Computed values

Within PBE, Al$_{3}$In in #221 is found to have a density of electronic states g(E) within roughly 0.4 eV on either side of the Fermi level of 0.456 states/eV per atom and an enthalpy of mixing ΔH$_{mix}$ with respect to pure Fm$\bar{3}$m aluminum and Fm$\bar{3}$m indium of 158.6 meV per atom. Within optB88-vdW, SnSi$_{2}$Ge$_{3}$ in #156 is found to have a density of electronic states g(E) within roughly 0.4 eV on either side of the Fermi level of 0.086 states/eV per atom. A neutral Si vacancy (next to 2 Hf, 2 Si and 4 Ti) in HfTiSi4 in P-1 (36-atom cell) was studied in r2SCAN, where its density of electronic states g(E) within roughly 0.4 eV on either side of the Fermi level equals 0.248 states/eV per atom. Within PBEsol, a B$_{\mathrm{i}}^{×}$ center in TiMoN$_{2}$ in #164 (supercell size: 36 atoms) is found to have a density of electronic states g(E) within roughly 0.4 eV on either side of the Fermi level of 0.300 states/eV per atom. WMo$_{7}$N$_{8}$ in #25 was studied in r2SCAN, where its density of electronic states g(E) within roughly 0.4 eV on either side of the Fermi level equals 0.376 states/eV per atom. Within PW91, Ru$_{7}$Ir$_{3}$ in #156 is found to have a density of electronic states g(E) within roughly 0.4 eV on either side of the Fermi level of 0.853 states/eV per atom. PtPdGe$_{2}$ in #31 was studied in PBE, where its density of electronic states g(E) within roughly 0.4 eV on either side of the Fermi level equals 0.276 states/eV per atom. Within PBEsol, IrCo$_{2}$NiAl$_{4}$ in #47 is found to have a density of electronic states g(E) within roughly 0.4 eV on either side of the Fermi level of 0.449 states/eV per atom, a spin polarization near the Fermi level of 7.47 % and a highest spin moment of any atom of 0.307 μB.